{"compound": "L12 NbCo3", "space_group": "Pm-3m", "method": "MS2", "mean density of states in a window of roughly ±0.2 eV centred on E_F [states/eV per atom]": 0.637, "average v_F [10⁵ m/s]": 3.105}